First-principles data

We ran DFT-r2SCAN on the (011) facet of CuAl (Pmma) and found that its work function is 4.51 eV.
We ran DFT-r2SCAN on the (103) surface of Ta4FeSiB2 (I4/mcm) and found that its work function is 4.21 eV.
When the (211) facet of MgPt2Al (Fm-3m) is calculated with DFT-r2SCAN, the work function is 4.13 eV.
When the (0001) surface of Ni2Al5Se2 (R-3m) (no spin) is calculated with DFT-r2SCAN, the work function is 5.16 eV.
We ran DFT-r2SCAN on the (100) facet of PtAlSi (P4_2/mmc) and found that its work function is 4.88 eV.
When the (310) facet of Nb5Se4 (I4/m) is calculated with DFT-r2SCAN, the work function is 3.89 eV.
When the (10-11) facet of Pd20In4B3 (P-3m1) is calculated with DFT-r2SCAN, the work function is 4.80 eV.
When the (001) facet of NiPt6Al2 (Fmmm) is calculated with DFT-r2SCAN, the work function is 5.16 eV.
We ran DFT-r2SCAN on the (0001) facet of Ti2TaC2Sb2 (R-3m) and found that its work function is 4.65 eV.
We ran r²SCAN+rVV10 on the (12-30) surface of RbW3Te3 (P63/m) and found that its work function is 3.37 eV.
We ran DFT-r2SCAN on the (011) facet of CaPd9Hg2 (Fmmm) and found that its work function is 4.48 eV.
When the (010) facet of TiGeSi (Fdd2) is calculated with DFT-r2SCAN, the work function is 3.78 eV.
When the (0001) surface of V2CSe2 (P-3m1) is calculated with DFT-r2SCAN, the work function is 5.12 eV.
When the (041) facet of MgRhIn2 (Cmcm) is calculated with DFT-r2SCAN, the work function is 3.25 eV.
We ran DFT-r2SCAN on the (211) facet of B2 IrAl (Pm-3m) and found that its work function is 4.87 eV.
When the (0001) surface of Zr10Te11 (R3m) is calculated with DFT-r2SCAN, the work function is 4.82 eV.